Calculated properties

hexagonal lithium phosphide in P63/mmc, hexagonal, (11-20) biaxial strain, ε = +2% by DFT (PBEsol) => CBM effective mass 0.29 mₑ